{"compound": "free-standing monolayer h-BN with a 21.8° tilt boundary of pentagons and heptagons, with B-B bonds", "system": "in a periodic sheet of 96 atoms", "method": "HSE06-D3(BJ) on r2SCAN+rVV10 geometries", "computed gap between the filled and empty levels at Γ [eV]": 4.17}